Relaxed structures from a DFT study of interstitial S at the 90° Shockley partial in Si (Fd-3m)

They can include metastable forms and reference structures, such as a clean host or a free molecule. Learned potentials proposed many of the starting structures, and made any amorphous part.

The defect in the dipole's cell (SSi576), relaxed in r2SCAN:
577
Lattice="18.8433 -18.9121 -0.0004 21.0148 18.9121 -0.0003 0 0 15.3992" pbc="T T T"
Si 16.463 -12.991 0.034
Si 23.089 -12.994 0.045
Si 18.675 -12.211 0.033
Si 25.261 -12.158 0.041
Si 11.958 -9.809 0.021
Si 25.229 -9.823 -0.001
Si 7.475 -6.658 0.043
Si 9.704 -5.789 0.041
Si 30.885 3.529 0.019
Si 30.795 5.896 0.018
Si 33.01 6.723 0.03
Si 28.499 9.855 0.022
Si 15.161 12.18 0.025
Si 21.754 12.207 0.028
Si 17.338 13.005 0.027
Si 23.97 12.993 0.038
Si 21.013 -16.155 0.089
Si 16.567 -15.349 0.067
Si 9.693 -3.373 0.064
Si 5.066 -2.752 0.098
Si 31.715 -2.783 0.053
Si 37.975 -0.39 0.143
Si 35.373 2.765 0.07
Si 8.65 2.895 0.129
Si 4.346 3.565 0.096
Si 17.241 15.358 0.07
Si 23.871 15.353 0.077
Si 19.421 16.161 0.075
S 27.671 -0.668 0.221
Si 4.74 -0.396 0.249
Si 31.326 -0.433 0.198
Si 2.485 0.4 0.172
Si 35.732 0.413 0.175
Si 9.091 0.617 0.53
Si 11.358 0.628 1.428
Si 15.736 -0.397 1.7
Si 13.143 -3.474 1.827
Si 15.442 -2.743 1.827
Si 22.321 -0.406 1.814
Si 17.995 0.393 1.769
Si 24.547 0.407 1.835
Si 18.286 2.742 1.824
Si 24.995 2.732 1.831
Si 11.778 2.909 1.788
Si 27.337 3.403 1.814
Si 20.525 3.545 1.84
Si 13.992 3.596 1.808
Si 14.055 5.934 1.848
Si 21.938 -9.862 1.926
Si 15.297 -9.837 1.924
Si 28.52 -9.795 1.875
Si 17.526 -9.06 1.919
Si 24.134 -9.063 1.924
Si 10.819 -9.023 1.949
Si 30.727 -6.776 1.867
Si 17.549 -6.698 1.883
Si 24.141 -6.727 1.896
Si 26.343 -5.961 1.883
Si 13.083 -5.854 1.878
Si 19.779 -5.914 1.882
Si 32.892 -5.93 1.93
Si 19.872 -3.555 1.851
Si 26.391 -3.634 1.884
Si 22.103 -2.763 1.855
Si 27.368 5.812 1.864
Si 20.636 5.905 1.872
Si 29.615 6.629 1.94
Si 16.26 6.706 1.868
Si 22.871 6.692 1.881
Si 9.689 6.8 1.867
Si 29.613 9.034 1.948
Si 16.279 9.052 1.902
Si 22.902 9.056 1.914
Si 11.903 9.817 1.868
Si 25.135 9.838 1.922
Si 18.477 9.854 1.912
Si 18.438 12.209 1.946
Si 17.7 -16.147 2.001
Si 19.896 -15.357 2.006
Si 13.107 -13.006 1.965
Si 19.787 -13.003 1.965
Si 15.331 -12.206 1.956
Si 21.984 -12.212 1.965
Si 10.825 -6.62 1.955
Si 6.319 -5.89 1.972
Si 32.816 -3.581 1.966
Si 6.245 -3.518 2.01
Si 28.611 -2.981 1.991
Si 8.465 -2.651 2.024
Si 34.969 -2.741 1.988
Si 31.974 2.698 1.996
Si 5.443 2.765 2.032
Si 34.199 3.534 1.993
Si 7.571 3.658 2.041
Si 7.512 5.99 1.972
Si 25.108 12.21 1.956
Si 20.637 13 1.956
Si 20.533 15.356 1.994
Si 22.731 16.147 2.008
Si 28.985 -0.685 2.13
Si 1.416 -0.404 2.09
Si 34.58 -0.394 2.067
Si 39.024 0.406 2.073
Si 32.266 0.336 2.187
Si 5.809 0.418 2.199
Si 8.088 -0.314 2.388
Si 12.371 -0.305 3.423
Si 14.664 0.405 3.601
Si 12.021 -2.646 3.743
Si 19.04 -0.405 3.716
Si 27.728 0.335 3.737
Si 21.28 0.404 3.745
Si 14.999 2.748 3.726
Si 10.778 3.758 3.738
Si 18.633 -9.852 3.85
Si 14.166 -9.054 3.845
Si 20.846 -9.065 3.846
Si 27.416 -9.073 3.81
Si 27.412 -6.759 3.805
Si 14.19 -6.672 3.809
Si 20.864 -6.709 3.814
Si 29.647 -6.14 3.825
Si 16.442 -5.908 3.803
Si 23.074 -5.914 3.814
Si 23.152 -3.562 3.792
Si 16.534 -3.545 3.763
Si 18.791 -2.759 3.772
Si 25.362 -2.785 3.789
Si 25.538 -0.433 3.76
Si 28.358 2.636 3.802
Si 21.611 2.752 3.762
Si 17.222 3.538 3.752
Si 23.883 3.539 3.765
Si 17.327 5.895 3.787
Si 23.98 5.902 3.801
Si 10.784 6.063 3.779
Si 13.002 6.742 3.776
Si 19.542 6.696 3.799
Si 26.242 6.651 3.795
Si 26.263 9.039 3.836
Si 13.001 9.063 3.796
Si 19.572 9.055 3.831
Si 21.789 9.845 3.841
Si 15.191 9.855 3.822
Si 21.011 -16.16 3.938
Si 16.561 -15.354 3.919
Si 16.46 -12.995 3.886
Si 23.084 -13.004 3.896
Si 18.674 -12.211 3.885
Si 25.256 -12.174 3.894
Si 11.927 -9.855 3.873
Si 25.22 -9.845 3.852
Si 7.474 -6.658 3.892
Si 9.704 -5.788 3.891
Si 29.658 -3.86 3.85
Si 9.693 -3.373 3.914
Si 31.742 -2.874 3.927
Si 5.068 -2.753 3.946
Si 35.365 2.757 3.923
Si 30.712 3.363 3.892
Si 4.343 3.558 3.946
Si 30.712 5.784 3.88
Si 32.947 6.656 3.884
Si 28.497 9.855 3.872
Si 15.151 12.197 3.851
Si 21.754 12.205 3.874
Si 17.333 13.008 3.87
Si 23.97 12.992 3.885
Si 17.228 15.361 3.906
Si 23.873 15.352 3.924
Si 19.409 16.159 3.919
Si 37.916 -0.398 3.981
Si 2.489 0.396 4.02
Si 35.642 0.393 4.002
Si 8.652 2.895 3.978
Si 31.196 -0.592 4.145
Si 4.744 -0.397 4.098
Si 9.095 0.617 4.38
Si 11.361 0.629 5.279
Si 28.997 -0.637 5.37
Si 15.727 -0.397 5.558
Si 17.982 0.396 5.635
Si 11.78 2.91 5.638
Si 28.522 -9.811 5.731
Si 30.749 -6.833 5.75
Si 17.547 -6.7 5.734
Si 24.152 -6.712 5.74
Si 13.079 -5.856 5.729
Si 19.776 -5.912 5.734
Si 26.356 -5.948 5.724
Si 19.871 -3.553 5.705
Si 26.411 -3.613 5.703
Si 13.14 -3.475 5.678
Si 28.625 -2.929 5.694
Si 15.437 -2.743 5.681
Si 22.099 -2.749 5.712
Si 22.319 -0.394 5.684
Si 24.542 0.413 5.677
Si 18.285 2.744 5.677
Si 24.95 2.75 5.707
Si 20.525 3.547 5.692
Si 27.249 3.504 5.706
Si 13.995 3.596 5.66
Si 14.057 5.935 5.698
Si 20.634 5.906 5.722
Si 27.331 5.874 5.742
Si 16.261 6.707 5.713
Si 22.869 6.694 5.731
Si 9.689 6.788 5.72
Si 16.279 9.053 5.741
Si 11.913 9.774 5.74
Si 17.701 -16.148 5.847
Si 13.091 -13.026 5.811
Si 19.79 -13.002 5.815
Si 15.318 -12.216 5.803
Si 21.986 -12.209 5.814
Si 21.943 -9.856 5.776
Si 15.29 -9.846 5.773
Si 17.521 -9.063 5.768
Si 24.138 -9.053 5.771
Si 10.813 -9.027 5.799
Si 10.823 -6.623 5.804
Si 32.908 -5.97 5.793
Si 6.317 -5.89 5.822
Si 32.846 -3.633 5.836
Si 34.982 -2.759 5.845
Si 31.952 2.644 5.83
Si 34.176 3.514 5.832
Si 7.512 5.982 5.824
Si 29.595 6.628 5.795
Si 29.61 9.032 5.798
Si 22.901 9.057 5.763
Si 25.134 9.837 5.767
Si 18.478 9.852 5.758
Si 18.438 12.207 5.789
Si 25.108 12.209 5.803
Si 20.638 12.997 5.802
Si 20.533 15.354 5.836
Si 19.897 -15.357 5.854
Si 6.244 -3.518 5.859
Si 8.464 -2.652 5.874
Si 1.407 -0.408 5.926
Si 39.009 0.401 5.898
Si 5.444 2.761 5.881
Si 7.571 3.653 5.891
Si 22.731 16.144 5.852
Si 34.575 -0.415 5.952
Si 5.813 0.416 6.046
Si 32.258 0.281 6.051
Si 8.09 -0.314 6.237
Si 12.37 -0.304 7.278
Si 28.011 0.312 7.31
Si 25.719 -0.402 7.508
Si 14.661 0.407 7.459
Si 27.421 -6.744 7.648
Si 29.641 -6.07 7.645
Si 29.643 -3.767 7.626
Si 16.536 -3.544 7.614
Si 23.188 -3.541 7.629
Si 18.792 -2.755 7.625
Si 25.408 -2.748 7.613
Si 12.019 -2.646 7.594
Si 19.044 -0.402 7.577
Si 21.284 0.411 7.609
Si 28.396 2.653 7.596
Si 15 2.751 7.58
Si 21.597 2.759 7.625
Si 17.224 3.542 7.607
Si 23.858 3.552 7.633
Si 10.776 3.754 7.591
Si 17.326 5.901 7.639
Si 10.784 6.058 7.634
Si 13.005 6.727 7.636
Si 16.461 -12.992 7.731
Si 23.088 -12.999 7.744
Si 18.676 -12.206 7.732
Si 25.259 -12.167 7.742
Si 11.93 -9.851 7.721
Si 18.638 -9.847 7.697
Si 25.226 -9.835 7.699
Si 14.168 -9.051 7.693
Si 20.852 -9.056 7.694
Si 27.422 -9.062 7.657
Si 7.473 -6.656 7.742
Si 14.191 -6.67 7.658
Si 20.877 -6.698 7.661
Si 16.444 -5.906 7.653
Si 23.09 -5.897 7.659
Si 9.703 -5.788 7.741
Si 30.733 3.376 7.727
Si 30.722 5.793 7.724
Si 23.968 5.913 7.66
Si 19.544 6.695 7.653
Si 26.219 6.69 7.665
Si 32.953 6.662 7.73
Si 13.01 9.042 7.663
Si 19.572 9.054 7.682
Si 26.253 9.064 7.698
Si 15.202 9.831 7.675
Si 21.789 9.843 7.694
Si 28.494 9.858 7.722
Si 15.172 12.163 7.704
Si 21.753 12.204 7.724
Si 17.344 12.997 7.721
Si 23.97 12.988 7.734
Si 21.015 -16.158 7.784
Si 16.562 -15.352 7.763
Si 9.692 -3.373 7.764
Si 31.773 -2.894 7.784
Si 5.066 -2.754 7.795
Si 37.948 -0.398 7.825
Si 35.689 0.397 7.843
Si 35.366 2.756 7.761
Si 8.651 2.893 7.829
Si 4.346 3.561 7.794
Si 17.251 15.35 7.756
Si 23.871 15.349 7.772
Si 19.426 16.156 7.767
Si 4.742 -0.398 7.941
Si 2.487 0.396 7.857
Si 31.309 -0.609 8.095
Si 9.09 0.615 8.231
Si 29.068 -0.62 9.113
Si 11.355 0.628 9.131
Si 15.733 -0.396 9.413
Si 26.44 -3.589 9.534
Si 13.14 -3.474 9.527
Si 19.891 -3.545 9.548
Si 28.657 -2.897 9.523
Si 15.438 -2.742 9.531
Si 22.126 -2.74 9.548
Si 22.409 -0.391 9.502
Si 17.991 0.397 9.494
Si 24.674 0.403 9.464
Si 18.286 2.746 9.535
Si 24.981 2.749 9.542
Si 11.778 2.908 9.49
Si 27.278 3.497 9.522
Si 13.993 3.594 9.515
Si 15.298 -9.837 9.621
Si 21.951 -9.848 9.623
Si 28.522 -9.8 9.581
Si 17.529 -9.055 9.617
Si 10.816 -9.023 9.647
Si 24.146 -9.042 9.618
Si 30.738 -6.789 9.58
Si 17.556 -6.693 9.581
Si 24.165 -6.698 9.585
Si 32.926 -6 9.636
Si 13.08 -5.854 9.578
Si 19.788 -5.904 9.581
Si 26.371 -5.927 9.566
Si 20.527 3.547 9.558
Si 14.057 5.932 9.559
Si 20.634 5.907 9.581
Si 27.343 5.872 9.574
Si 29.603 6.633 9.639
Si 16.261 6.708 9.57
Si 22.869 6.694 9.594
Si 9.689 6.796 9.57
Si 29.612 9.036 9.645
Si 16.281 9.053 9.604
Si 22.9 9.058 9.62
Si 11.906 9.807 9.579
Si 25.131 9.843 9.631
Si 18.48 9.851 9.612
Si 18.442 12.204 9.644
Si 17.711 -16.144 9.69
Si 19.905 -15.351 9.7
Si 13.105 -13.011 9.657
Si 19.795 -12.996 9.661
Si 15.33 -12.206 9.651
Si 21.991 -12.202 9.661
Si 10.824 -6.62 9.653
Si 6.316 -5.888 9.672
Si 32.885 -3.677 9.672
Si 6.242 -3.516 9.709
Si 35.006 -2.767 9.688
Si 8.462 -2.651 9.724
Si 39.04 0.408 9.74
Si 31.982 2.667 9.672
Si 5.442 2.764 9.73
Si 34.201 3.531 9.677
Si 7.57 3.656 9.741
Si 7.512 5.987 9.673
Si 25.105 12.214 9.66
Si 20.641 12.997 9.655
Si 20.537 15.352 9.69
Si 22.735 16.144 9.704
Si 1.426 -0.406 9.772
Si 34.669 -0.413 9.797
Si 32.406 0.326 9.899
Si 5.805 0.416 9.895
Si 8.084 -0.314 10.087
Si 12.365 -0.305 11.126
Si 28.072 0.348 11.068
Si 25.793 -0.411 11.344
Si 14.655 0.405 11.306
Si 12.018 -2.647 11.443
Si 19.09 -0.403 11.418
Si 21.359 0.398 11.442
Si 14.997 2.746 11.431
Si 28.426 2.674 11.42
Si 10.776 3.758 11.44
Si 18.646 -9.84 11.545
Si 25.23 -9.827 11.547
Si 14.174 -9.044 11.541
Si 20.859 -9.05 11.542
Si 27.424 -9.044 11.507
Si 14.196 -6.665 11.506
Si 20.885 -6.692 11.508
Si 27.427 -6.722 11.497
Si 29.645 -6.036 11.493
Si 16.449 -5.902 11.499
Si 23.1 -5.89 11.505
Si 29.663 -3.728 11.478
Si 16.544 -3.54 11.46
Si 23.201 -3.534 11.471
Si 18.804 -2.753 11.467
Si 25.426 -2.748 11.45
Si 21.629 2.751 11.478
Si 17.218 3.542 11.458
Si 23.902 3.53 11.489
Si 17.324 5.9 11.493
Si 23.986 5.898 11.513
Si 10.783 6.063 11.483
Si 12.999 6.748 11.485
Si 19.54 6.699 11.506
Si 26.242 6.662 11.519
Si 12.999 9.071 11.511
Si 19.572 9.057 11.536
Si 15.197 9.843 11.536
Si 21.788 9.847 11.547
Si 21.014 -16.155 11.636
Si 16.584 -15.341 11.608
Si 16.474 -12.983 11.578
Si 23.089 -12.995 11.593
Si 18.686 -12.199 11.58
Si 25.261 -12.161 11.591
Si 11.936 -9.842 11.568
Si 7.473 -6.654 11.591
Si 9.703 -5.786 11.589
Si 9.69 -3.372 11.613
Si 31.828 -2.929 11.604
Si 5.066 -2.752 11.647
Si 35.395 2.768 11.604
Si 30.761 3.394 11.569
Si 4.346 3.564 11.644
Si 30.736 5.807 11.568
Si 32.966 6.673 11.577
Si 26.262 9.047 11.551
Si 28.497 9.861 11.569
Si 15.164 12.179 11.576
Si 21.753 12.207 11.578
Si 17.344 12.997 11.574
Si 23.969 12.993 11.59
Si 17.248 15.347 11.614
Si 23.871 15.353 11.627
Si 19.426 16.156 11.621
Si 37.996 -0.392 11.671
Si 2.487 0.399 11.713
Si 35.763 0.415 11.685
Si 8.65 2.896 11.679
Si 4.741 -0.396 11.795
Si 31.517 -0.626 11.87
Si 9.087 0.617 12.081
Si 29.323 -0.596 12.728
Si 11.353 0.628 12.979
Si 15.736 -0.397 13.25
Si 17.996 0.395 13.321
Si 24.752 0.393 13.316
Si 11.776 2.908 13.339
Si 28.521 -9.792 13.429
Si 30.724 -6.754 13.441
Si 17.558 -6.689 13.429
Si 24.173 -6.687 13.434
Si 13.084 -5.851 13.426
Si 19.79 -5.905 13.427
Si 26.381 -5.894 13.418
Si 13.143 -3.472 13.375
Si 19.892 -3.544 13.393
Si 26.454 -3.542 13.388
Si 22.132 -2.753 13.396
Si 28.676 -2.808 13.373
Si 15.442 -2.742 13.377
Si 22.452 -0.403 13.366
Si 18.288 2.744 13.376
Si 25.03 2.74 13.417
Si 20.527 3.546 13.394
Si 27.347 3.453 13.393
Si 13.99 3.596 13.36
Si 27.37 5.845 13.438
Si 14.054 5.935 13.401
Si 20.636 5.906 13.425
Si 16.259 6.708 13.421
Si 22.872 6.692 13.436
Si 9.689 6.802 13.418
Si 11.899 9.834 13.434
Si 17.707 -16.141 13.548
Si 13.123 -12.992 13.504
Si 19.795 -12.994 13.513
Si 15.344 -12.196 13.498
Si 21.993 -12.199 13.512
Si 15.305 -9.827 13.47
Si 21.954 -9.844 13.472
Si 17.534 -9.052 13.465
Si 10.823 -9.016 13.495
Si 24.151 -9.034 13.466
Si 10.827 -6.615 13.502
Si 32.912 -5.962 13.509
Si 6.317 -5.889 13.523
Si 34.996 -2.762 13.545
Si 32.031 2.695 13.5
Si 34.236 3.552 13.518
Si 7.512 5.991 13.523
Si 29.621 6.646 13.486
Si 29.617 9.045 13.491
Si 16.279 9.053 13.456
Si 22.902 9.056 13.467
Si 25.135 9.837 13.478
Si 18.477 9.854 13.464
Si 18.439 12.208 13.499
Si 25.108 12.21 13.509
Si 20.639 13 13.507
Si 20.536 15.356 13.544
Si 19.903 -15.35 13.553
Si 32.849 -3.628 13.565
Si 6.243 -3.517 13.561
Si 8.463 -2.651 13.574
Si 1.423 -0.402 13.633
Si 34.757 -0.399 13.631
Si 39.037 0.411 13.61
Si 5.442 2.766 13.581
Si 7.57 3.66 13.591
Si 22.733 16.148 13.557
Si 5.805 0.418 13.748
Si 32.537 0.36 13.715
Si 8.084 -0.314 13.938
Si 29.282 0.52 14.78
Si 12.37 -0.306 14.972
Si 14.662 0.405 15.149
Si 19.07 -0.403 15.249
Si 27.421 -6.714 15.348
Si 16.456 -5.896 15.35
Si 23.122 -3.619 15.332
Si 16.547 -3.536 15.308
Si 25.328 -2.88 15.332
Si 18.806 -2.754 15.314
Si 12.02 -2.647 15.292
Si 25.481 -0.554 15.333
Si 21.324 0.403 15.265
Si 14.998 2.748 15.276
Si 21.616 2.752 15.314
Si 28.644 2.754 15.278
Si 17.221 3.54 15.302
Si 23.884 3.535 15.321
Si 10.775 3.758 15.289
Si 17.326 5.897 15.339
Si 10.782 6.063 15.33
Si 12.999 6.742 15.328
Si 13.001 9.063 15.348
Si 18.631 -9.855 15.397
Si 20.842 -9.075 15.393
Si 14.19 -9.025 15.392
Si 27.424 -9.038 15.355
Si 14.204 -6.652 15.356
Si 20.854 -6.725 15.359
Si 23.064 -5.954 15.36
Si 29.626 -5.984 15.354
Si 29.596 -3.66 15.373
Si 23.983 5.899 15.354
Si 19.542 6.697 15.351
Si 26.243 6.654 15.361
Si 26.265 9.041 15.397
Si 19.572 9.056 15.384
Si 15.195 9.844 15.384
Si 21.788 9.846 15.394
